| formula | space group | case | method | remark | result |
|---|---|---|---|---|---|
| Ge$_{5}$C | P-3m1, No. 164 | neutral germanium interstitial (Ge$_\text{i}$), 36-atom cell | r2SCAN | - | maximum atomic displacement in the host lattice 0.972 Å |
| ordered Ga$_{0.4}$Al$_{0.6}$As | Cm, No. 8 | - | r2SCAN | doubtful | average electron effective mass 0.34 m₀ |
| Co$_{2}$NiCu | R3m, No. 160 | - | SevenNet-0 (machine-learned potential) | - | formation energy per atom 0.06 eV atom⁻¹ |
| ordered Si$_{0.75}$Ge$_{0.25}$C | Cm, No. 8 | - | GFN1-xTB (tight binding) | doubtful: it includes the strain energy of another functional's geometry | ΔH$_{mix}$ relative to SiC (P63mc) and GeC (P63mc) -63.43 meV per atom |